The reaction MoO2Cl2 → MoO2Cl* + Cl* at a full inhibitor layer of aniline (bound by aniline → aniline*; 0.9 per nm²) on amorphous Al2O3 with 7.2 × 10¹⁴ F atoms/cm² (1.11 nm² cell) was studied in rev-vdW-DF2//r²SCAN+rVV10 (remark: not checked against measurements; in the adsorbed product the ligand only bridges to the surface; one patch of a glass that a learned potential made; the slab has a lower form), where its ΔE, separated reactants → adsorbed products equals -0.38 eV.

the reaction CH3CH2CH2CH3* → CH3CH2CH2CH2* + H* on Si-terminated CoSi2(111) was studied in RPBE//rev-vdW-DF2 (remark: not checked against measurements), where its ΔE_rxn (species adsorbed separately) equals 0.10 eV.

Within optB88-vdW//r²SCAN+rVV10, the reaction HfCl4 → HfCl3* + Cl* at a full inhibitor layer of butylphosphonic acid (bound by BuPO3H2 → PC4H10O3* + ½ H2; 5.7 per nm²), less one molecule per cell, on bare Ru(0001) slab (1.57 nm² cell) (remark: not checked against measurements; the inhibitors move aside, over an unknown barrier; the reference layer relaxed to a lower form) is found to have a ΔE, separated reactants → adsorbed products of -1.52 eV.

CH3CH* → CH3* + CH* on the Si-terminated C49-TiSi2(021) surface (a < c < b) was studied in r²SCAN+rVV10//rev-vdW-DF2 (remark: not checked against measurements), where its ΔE_rxn (species adsorbed separately) equals -1.07 eV.

The reaction [C2H5O]* + Mo(CO)6 → [C2H5O]Mo(CO)5* + CO at a full inhibitor layer of ethanol (bound by EtOH → C2H5O* + ½ H2; 5.9 per nm²) on bare Mo(110) slab (1.54 nm² cell) was studied in optB88-vdW//r²SCAN+rVV10 (remark: not checked against measurements; the separated products may be too high), where its overall reaction energy, separated reactants to separated products equals -0.39 eV.

Within RPBE//rev-vdW-DF2, CN* → C* + N* on Rh(211) (remark: not checked against measurements) is found to have a ΔE_rxn (species adsorbed separately) of -0.02 eV.

Within rev-vdW-DF2//r²SCAN+rVV10, the reaction SnCl4(g) → SnCl3* + Cl* (dissociative adsorption; the two halves go to the two atoms of one dimer) at whichever two nearby dimer atoms give the lowest path (bare Si and bare Si) on clean Si(001) 2×1 (2.36 nm² cell) (remark: not checked against measurements) is found to have an energy of the product relative to the separated reactants of -3.46 eV.

Within r²SCAN on r²SCAN+rVV10 geometries, the reaction B-C + H2O → B-OH + H-C of one molecule with one B-C bond in amorphous SiBCN with 8 at.% H (Si28B24N54C8H10 model) (at one 1.42 Å bond picked for a low transition state, with the attacked B bonded to 1 N and 1 C, and the leaving C to 1 B and 2 Si at angles of 117° and 125° to the bond) (remark: the same calculation in r2SCAN+rVV10 missed its lab check on reaction energies; the glass is a bond-switching model; this glass's gap and easiest reactions may be those of defects; the molecule splits at another bond first; the attacked bond doesn't fully break) is found to have a product-state energy with the free molecule plus empty glass as the zero of energy (negative = more stable) of -1.94 eV.